Computed values

r²SCAN predicts that C4NTi5 in No. 63 has a net magnetic moment μ of 0.0 μB/atom.
r2SCAN+rVV10 gives Ga2Ge2Li2SSe2Si8 in No. 164 a net magnetic moment μ of 0.0 μB/atom.